Simulation summary

- t-Hf0.5Zr0.5O2:Y (P42/nmc) with 6.25% Y on the cation sublattice and 1.56% charge-compensating V_O on the O sublattice, clamped to the polar phase's (001) plane at -2% biaxial strain, in its own lowest orientation, one quasi-random Hf15Zr15Y2O63 cell: r2SCAN+rVV10 average volume per cation 32.76 Å³, average in-plane stress (positive = tensile, negative = compressive) -6.8 GPa
- Sr-substituted Zn0.67Mg0.33O in the layered hexagonal phase, kept flat, with Sr at 8.33% cation-site occupancy, stress-free, one quasi-random Zn28Mg16Sr4O48 cell: r2SCAN+rVV10 average volume per cation 23.51 Å³, c/a 1.263
- Y-substituted GaN in the layered hexagonal phase, kept flat, with Y at 33.3% cation-site occupancy, clamped to the wurtzite phase's (0001) plane at +2% biaxial strain, one quasi-random Ga32Y16N48 cell: r2SCAN+rVV10 average volume per cation 25.81 Å³, c/a 1.432, average in-plane stress (positive = tensile, negative = compressive) -6.0 GPa
- wurtzite ZnO with Mg on 33.3% of the cation sites, (0001) film at -1% biaxial strain, one quasi-random Zn32Mg16O48 cell, lowest unconstrained path found for polarization reversal in 48 formula units: r2SCAN+rVV10 transition-state cell volume normalized per cation site 23.65 Å³, c/a at the transition state 1.657, calculated VBM–CBM gap (at the transition state) 1.99 eV
- ZrO2 in the antipolar Pbca phase with Mo substituting on 6.25% of cation sites and cation vacancies on 3.12% of cation sites compensating the charge, stress-free, one quasi-random Zr29Mo2O64 cell: r2SCAN+rVV10 average volume per cation 33.34 Å³
- wurtzite-structure Al0.75Sc0.25N with 8.33% of its cation sites occupied by Ga, (0001) film at -2% biaxial strain, one quasi-random Al32Sc12Ga4N48 cell, lowest unconstrained path found for polarization reversal in 48 formula units: r2SCAN+rVV10 transition-state cell volume normalized per cation site 22.80 Å³, c/a at the transition state 1.670, calculated VBM–CBM gap (at the transition state) 3.61 eV
- rock-salt ZnO doped with 58.3 at.% Mg (cation basis), stress-free, one quasi-random Mg28Zn20O48 cell: r2SCAN+rVV10 average volume per cation 18.80 Å³
- Gd-substituted Al0.67Sc0.33N in the layered hexagonal phase, kept flat, with Gd at 4.17% cation-site occupancy, stress-free, one quasi-random Al30Sc16Gd2N48 cell: r2SCAN+rVV10 average volume per cation 22.49 Å³, c/a 1.257
- wurtzite-structure Ga0.75Sc0.25N with 4.17% of its cation sites occupied by Gd, stress-free, one quasi-random Ga34Sc12Gd2N48 cell: r2SCAN+rVV10 average volume per cation 24.51 Å³, c/a 1.579, average internal structural parameter u 0.3855
- wurtzite AlN alloyed with Zn and Ti at 4.17% and 4.17% of the cation sites, respectively, stress-free, one quasi-random Al44Zn2Ti2N48 cell, uniform polarization reversal through the layered hexagonal structure: r2SCAN+rVV10 transition-state cell volume normalized per cation site 19.85 Å³, c/a at the transition state 1.303, calculated VBM–CBM gap (at the transition state) 2.10 eV
- vacancy-compensated Al-doped Pca2₁ ZrO2, Al on 6.25% of cation sites and vacancies on 1.56% of O sites, (001) film at -3% biaxial strain, one quasi-random Zr30Al2O63 cell, lowest unconstrained path found for polarization reversal in 32 formula units: r2SCAN+rVV10 transition-state cell volume normalized per cation site 32.45 Å³, calculated VBM–CBM gap (at the transition state) 4.09 eV
- HfO2:Ti (Pca2₁, Ti on 6.25% of cation sites), (111) film at -1% biaxial strain, one quasi-random Hf30Ti2O64 cell: r2SCAN+rVV10 average volume per cation 32.41 Å³, average polar anion displacement relative to the fluorite structure 0.294 Å, average in-plane stress (positive = tensile, negative = compressive) -4.4 GPa
- vacancy-compensated Y-doped Pca2₁ ZrO2, Y on 6.25% of cation sites and vacancies on 1.56% of O sites, (111) film at -2% biaxial strain, one quasi-random Zr30Y2O63 cell: r2SCAN+rVV10 average volume per cation 33.54 Å³, average polar anion displacement relative to the fluorite structure 0.277 Å, average in-plane stress (positive = tensile, negative = compressive) -7.6 GPa
- antipolar orthorhombic Pbca ZrO2 with a dysprosium cation fraction of 12.5% and a compensating oxygen-vacancy concentration of 3.12% of O sites, stress-free, one quasi-random Zr28Dy4O62 cell: r2SCAN+rVV10 average volume per cation 34.52 Å³
- zinc blende GaN with Sc on 8.33% of the cation sites, stress-free, one quasi-random Ga44Sc4N48 cell: r2SCAN+rVV10 average volume per cation 23.10 Å³
- polar orthorhombic (Pca2_1) ZrO2, Si on 6.25% of cation sites, dopants filling adjacent cation planes in turn, planes normal to the polar phase's c axis, stress-free, Zr30Si2O64 cell, lowest unconstrained path found for polarization reversal in 32 formula units: r2SCAN+rVV10 transition-state cell volume normalized per cation site 33.87 Å³, calculated VBM–CBM gap (at the transition state) 4.23 eV
- GaN in the flat-layer P6_3/mmc-type hexagonal structure (planarity imposed), with Mg on 8.33% and Ti on 8.33% of cation sites, stress-free, one quasi-random Ga40Mg4Ti4N48 cell: r2SCAN+rVV10 average volume per cation 22.22 Å³, c/a 1.379
- wurtzite Al0.75Sc0.25N with B on 8.33% of the cation sites, (0001) film at -2% biaxial strain, one quasi-random Al32Sc12B4N48 cell, uniform polarization reversal through the layered hexagonal structure: r2SCAN+rVV10 transition-state cell volume normalized per cation site 20.04 Å³, c/a at the transition state 1.492, calculated VBM–CBM gap (at the transition state) 2.39 eV
- zinc blende AlN with Er on 41.7% of the cation sites, stress-free, one quasi-random Al28Er20N48 cell: r2SCAN+rVV10 average volume per cation 25.97 Å³
- tetragonal P42/nmc ZrO2 co-doped with Al on 12.5% of cation sites and F on 6.25% of anion sites, stress-free, one quasi-random Zr28Al4O60F4 cell: r2SCAN+rVV10 average volume per cation 33.29 Å³
- wurtzite AlN alloyed with Zn and V at 4.17% and 2.08% of the cation sites, respectively, stress-free, one quasi-random Al45Zn2VN48 cell: r2SCAN+rVV10 average volume per cation 20.91 Å³, c/a 1.601, average internal structural parameter u 0.3817
- wurtzite-structure GaN with 4.17% of its cation sites occupied by Y, stress-free, one quasi-random Ga46Y2N48 cell, uniform polarization reversal through the layered hexagonal structure: r2SCAN+rVV10 transition-state cell volume normalized per cation site 22.62 Å³, c/a at the transition state 1.412, calculated VBM–CBM gap (at the transition state) 1.83 eV
- wurtzite GaN with Ca on 12.5% of the cation sites and compensating vacancies on 4.17% of the N sites, stress-free, one quasi-random Ga42Ca6N46 cell, lowest unconstrained path found for polarization reversal in 48 formula units: r2SCAN+rVV10 transition-state cell volume normalized per cation site 24.29 Å³, c/a at the transition state 1.613, calculated VBM–CBM gap (at the transition state) 0.61 eV
- layered hexagonal (held flat) AlN with Sc on 16.7% of the cation sites, stress-free, one quasi-random Al40Sc8N48 cell: r2SCAN+rVV10 average volume per cation 20.58 Å³, c/a 1.254